| Crystal | Symmetry | System | Functional | Remark | Substitution energy E_sub [eV] |
|---|---|---|---|---|---|
| ordered ZnS0.25Te0.75 | No. 156 | antimony on the tellurium site (Sb_Te) (site 2 of 3), sublattice concentration 1/12 | HSE06 | doubtful: it includes the strain energy of another functional's geometry | 1.80 |